Simulation summary

## SrPbTi2O6 (#121), under 8 GPa
MACE-MPA-0 (machine-learned potential) results
V/N: 11.9 Å3/atom